DFT results

O vacancy with 2 added F atoms near the amorphous HfO2/amorphous SiO2 interface, 5.5 angstroms inside the SiO2 (amorphous) from interface 1
functional: HISS
remark: one site in one model; shallow levels aren't counted
lowest-formation-energy charge state across the whole amorphous HfO2 band gap: 0.00 e